First-principles data

Task: estimate the PBEsol result for AlFeLa2O6 [No. 123] (at 20 GPa).
Answer: net magnetic moment μ 0.24 μB per atom

Task: estimate the PBEsol result for F3LiV [No. 194] (remark: not the ground state).
Answer: net magnetic moment μ 0.60 μB per atom

Q: What does PBEsol give for CoNi2Pd [No. 119] (on the lattice of PtPdNi2)?
A: The net magnetic moment μ is 0.88 μB per atom.

Q: What does LDA give for PbMnO3 [P63/mmc]?
A: The net magnetic moment μ is 0.48 μB per atom.

Q: What does SCAN give for a two-dimensional crystal of Br3ClCr2I2 (-0.5% biaxial strain in its plane)?
A: The net magnetic moment μ is 0.75 μB per atom.

Task: estimate the r2SCAN result for FeNi2O6Te [No. 146] (+2% biaxial strain in the (0001) plane) (remark: not the ground state; doubtful).
Answer: net magnetic moment μ 0.81 μB per atom

Task: estimate the AM05 result for wurtzite MnN.
Answer: net magnetic moment μ 0.60 μB per atom

Q: What does LDA give for IrCo3Si4 [Pm] (on the lattice of IrPd3Si4)?
A: The net magnetic moment μ is 0.00 μB per atom.

Q: What does PBEsol give for Mn5Ga3Al2 [C2/m]?
A: The net magnetic moment μ is 1.22 μB per atom.

Q: What does PBEsol give for MnFeNi2 [P4/mmm]?
A: The net magnetic moment μ is 1.87 μB per atom.

Q: What does vdW-DF-C09 give for SSe3V2 [No. 156] (on the lattice of Nb2SSe3)?
A: The net magnetic moment μ is 0.27 μB per atom.

Q: What does HSE06 give for BaCaO4Ru [No. 107]?
A: The net magnetic moment μ is 0.29 μB per atom.